Calculated properties

| Compound | Space group | Case | Theory | Result |
|---|---|---|---|---|
| WAl2 | P63/mmc | - | PBEsol | average volume per atom 18 A^3/atom |
| PbSiAs2 | R3m | (0001) biaxial strain, ε = -1.5% | PBE+D3(BJ) | εzz (z normal to the (0001) plane) 0.357 % |